amorphous InGaZnO4 surface with 6.9 OH groups per square nanometer, reaction O-H* + AlEt3 → O-AlEt2* + C2H6 (first ligand exchange), 1.16 nm² cell
functional: HSE06-D3(BJ)//r²SCAN+rVV10
remark: not checked against measurements; one patch of a glass that a learned potential made
adsorption energy before reaction (negative if bound): -2.08 eV
reaction energy (from the separated reactants to the separated products): -3.22 eV
reaction energy (from the separated reactants to the adsorbed products, before desorption): -3.65 eV
desorption energy of the gaseous product: 0.43 eV

the reaction CH3OH* → CH3* + OH* on Ir(111) precovered with 1.9 hfac per nm², 1.61 nm² cell, hfac: hexafluoroacetylacetonate
functional: harmonic transition-state theory on RPBE//rev-vdW-DF2
remark: the layer rearranges into a higher form than its reference, and a lower one may exist
log10 of the backward rate constant in s⁻¹ (300 °C, per site at unit coverages): -3.4

otherwise H-saturated Si(110) surface, band of the umbrella of CH3 bonded to Ga (2 modes per cell) at the reacting site after the step Ga(CH3)3(g) → Ga(CH3)2* + CH3* (at two bonded surface atoms (bare Si and bare Si)), 1.3 nm² cell
functional: r²SCAN+rVV10
remark: the product may have lower forms
harmonic wavenumber (intensity-weighted mean): 1201 cm-1
harmonic wavenumber with D in place of H: 930 cm-1

(0001)-oriented hexagonal La2O3 with a hydroxylated surface carrying 10.0 OH sites per nm², Zr atom (in C7H11NZr; bonded to N and 5 C, and to 3 O of the surface) of the adsorbed product of the step O-H* + O-Zr(C5H5)(NMe2)2* → (O)2Zr(C5H5)(NMe2)* + HNMe2 (earlier: ZrCp(NMe2)3 binds at O-H and loses NMe2 as HNMe2), coverage 0.83 per nm²
functional: r²SCAN ΔSCF on r²SCAN+rVV10 geometries
remark: its lab check passed, but had no case like this; one of several forms of this termination; the surface is metastable, as it has a lower form; its calibration, in a metal, may not carry over; the product may have lower forms; a little less sure, as it converged slowly; less sure for a transition metal in a compound
core-level Zr 3d5/2 binding energy (from the vacuum level of the adsorbate-free surface, calibrated to one measured line): 184.21 eV

m-HfO2, substitutional Si on the O site, on the 4e site with 3 Hf + 1 O neighbours at a mean 2.19 Å
functional: HSE
remark: a charge may not be stable; the host's gap may be too narrow
transition level below conduction band (-3/-4): 0.11 eV

the gas-phase protolysis Ta((CH3)3CN)(N(CH3)2)3 + H2O2 → Ta((CH3)3CN)(N(CH3)2)2(OOH) + HN(CH3)2
functional: transition-state theory with Eckart tunneling on ωB97M-V//ωB97X-D3(BJ)
remark: this method missed its lab check on rates; part of the path wasn't followed, so the barrier may be higher; overstated, as the saddle lies below the reactants
log10 of the rate constant in cm³ molecule⁻¹ s⁻¹ (100 °C, high-pressure limit): -10.7
log10 of the rate constant in cm³ molecule⁻¹ s⁻¹ (200 °C, high-pressure limit): -11.6
log10 of the rate constant in cm³ molecule⁻¹ s⁻¹ (300 °C, high-pressure limit): -12.2
log10 of the rate constant in cm³ molecule⁻¹ s⁻¹ (400 °C, high-pressure limit): -12.6

hydroxylated α-Al2O3(0001), with 15.3 bridging OH per nm², reaction O-ZrCl3* + H2O → O-ZrCl2(OH)* + HCl (co-reactant's ligand exchange; following O-H* + ZrCl4 → O-ZrCl3* + HCl; the grafted Zr is bonded to one O and two OH of the surface), 1.37 nm² cell
functional: rev-vdW-DF2//r²SCAN+rVV10
remark: not checked against measurements
adsorption energy before reaction (negative if bound): -0.74 eV
reaction energy (from the separated reactants to the separated products): 0.37 eV
reaction energy (from the separated reactants to the adsorbed products, before desorption): -0.17 eV
desorption energy of the gaseous product: 0.55 eV

Hf substituting for one Si atom at a depth of 2.1 Å in Sc-terminated ScSi(010), axes c < a < b, Hf relaxes off the site
functional: RPBE on rescaled rev-vdW-DF2 geometries
remark: the same calculation in rev-vdW-DF2 missed its lab check on pure metals; a host atom moved far off its site
substitution energy (Hf taken from solid Hf, Si returned to solid Si): 3.01 eV

antipolar Pbca phase of ZrO2 with Ga substituted on 6.25% of the cation sites and 1.56% of the O sites vacant for charge compensation, clamped to the polar phase's (111) plane at +2% biaxial strain, in its own lowest orientation, one quasi-random Zr30Ga2O63 cell
functional: r²SCAN+rVV10
volume per cation site: 34.22 Å³
mean in-plane stress (positive if tensile): 6.5 GPa

Ga–N bond cleavage in Ga(OH)2(H2O)-NHGa(OH)2(H2O) (GaN cluster model) by HF2⁻ and NH4⁺ in aqueous solution, 3 further explicit waters, etchant at 1 mol/L, its parts already together, a path on which the metal first binds the new group
functional: LC-ωPBE-D3(BJ)/SMD//B3LYP-D4
remark: this method missed its lab check; includes the metal's uptake of water; the metal may hold too few waters; forms with a further bridge, which can be much lower, were left out
Gibbs energy of the first transition state relative to the separated reactants (Ga-F forms, 25 °C): 4.0 kJ/mol

amorphous ternary oxide containing gallium and zinc in a mole ratio of 1 to 1, Zn atom (bonded to 4 O at 1.85 to 2.12 Å), defect-free, quenched sample 4
functional: HSE06 on r²SCAN geometries
remark: such values missed their lab check; a learned potential made the glass
quadrupole coupling C_Q of ⁶⁷Zn: 27.0 MHz

clean NiSi(010) surface (indexed in Pnma with b as the shortest axis), Cl atom (bonded to Ta, and to Ni of the surface; Cl-Ta 2.44 Å, Cl-surface Ni 2.31 Å) of intact adsorbed TaCl5, coverage 0.89 per nm²
functional: PBEsol ΔSCF on r²SCAN+rVV10 geometries
remark: not checked against measurements; the thin slab distorts; the surface is metastable, as it has a lower form; at best metastable, as a reacted form is lower
core-level Cl 2p3/2 binding-energy shift (relative to Cl bonded to Ta in gaseous TaCl5, a mean over 5 such atoms, after adding the adsorbate-free surface's work function): -2.38 eV

amorphous ternary oxide containing gallium and zinc in a mole ratio of 1 to 5, Ga atom (bonded to 4 O; 3.85 Å from the defect) at an O vacancy holding one H (charge -1; as H on metal; the missing O was bonded to 1 Ga and 3 Zn; nearest metals Zn at 1.6 Å, Zn at 2.2 Å, Zn at 2.2 Å, Ga at 2.3 Å and Zn at 3.3 Å)
functional: LAK on r²SCAN geometries
remark: such values missed their lab check; a learned potential made the glass; it may ionize in a larger cell; metals trap two of the electrons, and in HSE06 such forms are almost never as stable as charge +1
quadrupole coupling C_Q of ⁷¹Ga: -7.9 MHz

isolated W atom adsorbed on Cu(111) covered by two pseudomorphic Ru overlayers
functional: transition-state theory on RPBE
remark: not checked against measurements; the adatom is partly embedded, or the surface buckles under it; probably depends on the cell's size; the added element's arrangement is assumed; the prefactor is assumed, and may be tenfold off
rate per path of hopping in the easiest direction (25 °C): 1.5e-06 s⁻¹
rate per path of hopping in the easiest direction (100 °C): 0.010 s⁻¹
rate per path of hopping in the easiest direction (250 °C): 270 s⁻¹
rate per path of hopping in the easiest direction (400 °C): 80000 s⁻¹

heavily germanium-doped BAs (F-43m, 2.3×10²¹ dopant atoms/cm³ on 6.25% of the boron sites), periodic array of neutral dopants, at the undoped r2SCAN lattice, no spin-orbit coupling
functional: r²SCAN
remark: the same calculation in HSE06 missed its lab check
theoretical change in the band gap on doping (between the host-like band edges): -0.148 eV

Si diffusion along the Ru(0001)/Ti-terminated TiN(111) coincidence interface, matched at 16:13 surface cells, rotated by 13.9°, TiN strained by 0.3% and 0.3%
functional: r²SCAN
remark: this method missed its lab check; an idealized interface
energy of the substitutional Si above the most stable state of Si there: 0.00 eV
energy of the pair of substitutional Si and a vacancy on Ru sites above the most stable state of Si there: 1.47 eV

amorphous ternary oxide containing indium and gallium in a mole ratio of 1 to 1, O atom (neighbours Ga at 1.87 Å (which has 5 O), Ga at 1.91 Å (5 O), In at 2.25 Å (6 O)), defect-free, quenched sample 6, 1 eV broadening, energy scale calibrated to ZnO's measured peak
functional: LAK with a full core hole on r²SCAN geometries
remark: such values missed their lab check; a learned potential made the glass
onset of the O K-edge absorption (where the cross-section reaches 0.25 Mb): 531.92 eV
centroid of the O K-edge absorption (over 528 to 548 eV): 538.90 eV
peak energy of the O K-edge absorption (1st of 3 peaks): 534.4 eV
peak energy of the O K-edge absorption (2nd of 3 peaks): 538.0 eV
peak energy of the O K-edge absorption (3rd of 3 peaks): 540.0 eV

thermal ALD of Ni2Al3 on Al-terminated Ni2Al3(10-11) from Ni(acac)2, then Al(CH3CH(CH2)CH3)3, doses: 10 Pa for 2 s then 100 Pa for 10 s, with 5 s purges, acac: acetylacetonate
functional: a mean-field microkinetic model on optB88-vdW//rev-vdW-DF2 (worse than guessing on published processes)
remark: this model missed its lab check; the precursor already loosens a ligand as it lands; the model has no sink for the precursor's carbon, so any that stays limits growth; no growth of Ni2Al3, with solid C favoured; that may be false, as this functional puts deposition too far uphill; the co-reactant alone keeps depositing its own metal; not yet steady
net Al growth per cycle (400 °C): 0.0071 atoms/nm²
net Ni growth per cycle (400 °C): 0.00 atoms/nm²

SiH3SiH2–H bond-breaking step Si2H6* → SiH3SiH2* + H* on Si-terminated t-MoSi2(112) with 2.4 (CH3)3CN nm⁻² preadsorbed, 1.65 nm² cell
functional: harmonic transition-state theory on rev-vdW-DF2
remark: this method missed its lab check on clean surfaces' barriers
log10 of the forward rate constant in s⁻¹ (200 °C): 3.8
log10 of the forward rate constant in s⁻¹ (300 °C): 5.1
log10 of the forward rate constant in s⁻¹ (400 °C): 6.0
log10 of the backward rate constant in s⁻¹ (300 °C, per site at unit coverages): 0.0
log10 of the reaction probability per collision from the gas (300 °C, if the layer doesn't block it): -7.3

an O vacancy near the interface of SiO2 on Si0.75Ge0.25(110) strained to Si, 0.1 Å into the Si0.75Ge0.25 from interface 1, total charge 0, reaction: Si-Si + H2O → Si-OH + H-Si
functional: HSE
remark: one path at one site in one model; an end point may not be fully relaxed; not checked against measurements
energy of the initial state relative to the neutral site alone and H2O in the gas: 0.14 eV
energy of the transition state relative to the neutral site alone and H2O in the gas: 1.64 eV
energy of the final state relative to the neutral site alone and H2O in the gas: -0.37 eV

reaction Co(iPr-amd)2* → Co(CH3CH(CH3)NC(CH2)NCH(CH3)CH3)(iPr-amd)* + H* on Si-terminated CoSi2(111) precovered with 0.7 iPr-amd per nm², 1.49 nm² cell, iPr-amd: N,N'-diisopropylacetamidinate
functional: rev-vdW-DF2
remark: this method missed its lab check on clean surfaces' barriers; the barrier may be far too high, as the path may not begin at the reactant's lowest pose
activation barrier from the adsorbed reactant: 1.45 eV
energy of the transition state relative to the gas-phase reactant: -0.07 eV

gas-phase protolysis Rh(EtCp)(chd) + HI → Rh(chd)I + EtCpH, EtCpH: 1-ethylcyclopentadiene, chd: 1,3-cyclohexadiene
functional: ωB97M-V//ωB97X-D3(BJ)
Eckart tunneling factor at the highest transition state (100 °C): 1
Eckart tunneling factor at the highest transition state (200 °C): 1
Eckart tunneling factor at the highest transition state (300 °C): 1
Eckart tunneling factor at the highest transition state (400 °C): 1

the gas-phase oxidative addition Ir(MeCp) + H2S → IrH(MeCp)(SH)
functional: r²SCAN-D4//ωB97X-D3(BJ)
remark: the same calculation in ωB97M-V missed its lab check on activation energies; strong spin-orbit coupling is left out
activation enthalpy at 298 K (from separated reactants, triplet path): -152.8 kJ/mol

(10-10) facet of LaCl3, reaction La* + 3 Cl* + 2 CH3SH(g) → La vacancy + LaCl(SCH3)2(g) + 2 HCl(g) at a top La atom (originally bonded to 8 Cl), 1.96 nm² cell
functional: rev-vdW-DF2//r²SCAN+rVV10
remark: r2SCAN+rVV10 missed its lab check on which materials etch
overall reaction energy per atom removed: 6.17 eV

α-cristobalite SiO2(101) with 4.9 single silanols per nm², O atom (in C2H5Cl2HfO2; bonded to C and Hf; accepting an H bond from O) of the adsorbed product of the step O-HfCl3* + glycol → O-HfCl2(OCH2CH2OH)* + HCl (earlier: HfCl4 binds at O-H and loses Cl as HCl), coverage 0.61 per nm²
functional: HSE06 ΔSCF on r²SCAN+rVV10 geometries
remark: not checked against measurements; the product may have lower forms
core-level O 1s binding-energy shift (relative to O bonded to H and C in gaseous glycol, a mean over 2 such atoms): -1.45 eV

gaseous Te(OH)(OtBu), name: (tert-butoxo)(hydroxo)tellurium
functional: ωB97M-V//ωB97X-D3(BJ)
change in the cation's energy on relaxing from the neutral's geometry: -0.27 eV

NH3-mediated Al–N bond hydrolysis in Al(OH)2(H2O)–NHAl(OH)2(H2O) (AlN cluster model) in water, 3 further explicit waters, etchant at 1 mol/L, hydrolysis
functional: ωB97M-V/SMD//B3LYP-D4
remark: this method missed its lab check; the metal has fewer neighbors than in many solids, so may react far more easily than its film; the metal may hold too few waters; ωB97M-V's barriers on metals are below measured ones; forms with a further bridge, which can be much lower, were left out
gas-phase electronic part of the Gibbs energy barrier at 25 °C: 24.5 kJ/mol
continuum solvation part of the Gibbs energy barrier at 25 °C: 25.6 kJ/mol
zero-point part of the Gibbs energy barrier at 25 °C: -6.1 kJ/mol
thermal enthalpy part of the Gibbs energy barrier at 25 °C: -2.2 kJ/mol
entropic (-TΔS) part of the Gibbs energy barrier at 25 °C: 5.3 kJ/mol

decomposition of MoOCl4* to MoOCl3* + Cl* over silicon-terminated Mo3Si(110) with preadsorbed molybdenum (17.7 atoms/nm²), 1.35 nm² cell
functional: harmonic transition-state theory on rev-vdW-DF2
remark: this method missed its lab check on clean surfaces' barriers; an adsorbed state may be short-lived; it may split as it lands; may be too fast, as any rise to the separated fragments isn't counted
log10 of the forward rate constant in s⁻¹ (200 °C): 9.9
log10 of the forward rate constant in s⁻¹ (300 °C): 10.3
log10 of the forward rate constant in s⁻¹ (400 °C): 10.7

amorphous In-Ga oxide (In:Ga = 1:5), O atom (bonded to 1 In and 2 Ga; 2.72 Å from the defect) at interstitial H (charge -1; as H on metal; nearest metals Ga at 1.5 Å, In at 2.2 Å, Ga at 2.7 Å, Ga at 3.1 Å and Ga at 3.2 Å)
functional: r²SCAN
remark: not checked against measurements; a learned potential made the glass; usually not the lowest form at this charge; without the cell's charged background, about 0.2 eV higher per unit of positive charge; with the core hole its sign may differ
initial-state O 1s binding-energy shift (relative to its element's mean in the defect-free film): -0.07 eV
initial-state O 1s binding-energy shift (relative to the same atom without the defect): -0.02 eV

N-covered NiAl(110) at a coverage of 17.3 N atoms/nm², starting from the clean surface, 0.92 nm² cell
functional: r²SCAN+rVV10
remark: a rebuilt layer, which a real surface needn't reach; r2SCAN+rVV10's magnetism here may be an artefact
mean Bader charge before the modification (surface Al bonded to 2 N of the added atoms): 2.00 e
mean length of the intact back bonds to Ni before the modification (surface Al bonded to 2 N of the added atoms): 2.458 Å

InGaZnO4 (R3m) with Tl on 11.1% of the Zn sites (1.4×10²¹ cm⁻³), crystal with Ga and Zn in separate layers, periodic array of neutral dopants, at the undoped r2SCAN lattice, no spin-orbit coupling
functional: r²SCAN
remark: the same calculation in HSE06 missed its lab check
optical effective mass along c (undoped host with as many electrons in rigid bands): 0.519 m_e
optical effective mass perpendicular to c (undoped host with as many electrons in rigid bands): 0.444 m_e

polar orthorhombic (Pca21) HfO2 with Sr on 6.25% of the cation sites and Ta on 12.5% of the cation sites, stress-free, one quasi-random Hf26Ta4Sr2O64 cell, uniform polarization reversal with oxygen crossing the cation planes, through Pbcm
functional: r²SCAN
remark: the same calculation in r2SCAN+rVV10 missed its lab check; real films switch at far lower fields
intrinsic coercive field from the path's steepest slope (forward): 20.3 MV/cm
intrinsic coercive field from the path's steepest slope (backward): 16.3 MV/cm